Computed values

Compound, Space group, Case, Functional, Remark, Electron affinity [eV]
zinc blende boron monophosphide, F-43m, "(110) surface plane, 19.2 Å thick", r²SCAN, -, 5.05
SiHfO4, P4/nbm, "(100) surface plane, 7.5 Å thick", GGA-PBEsol, -, 3.57
ordered Hf0.5Ti0.5O2, P2/c, "(001) surface plane, 5.1 Å thick", GGA-PBEsol, -, 3.17
Al2SeS, -, "Cd substituting for Al (next to 1 Al and 3 S) in a sheet, 7.14% Cd", r2SCAN+D3(BJ), doubtful, 5.59